We ran r2SCAN on Ti7MoN8 in Fm-3m and found that its density is 5.91 g/cm³, its energy above competing phases is 29 meV/atom, its cohesive energy is 6.53 eV/atom and its states at Fermi level is 0.40 per eV per atom.

We ran r2SCAN on VFe14Ge in Cmmm and found that its formation energy is -0.05 eV/atom.

We ran r2SCAN on Fe5Al4Si in P4/mmm and found that its formation energy is -0.23 eV/atom.

We ran r2SCAN on Hf20Si12ON3 in P-31m (no spin) and found that its calculated band gap is 0.00 eV.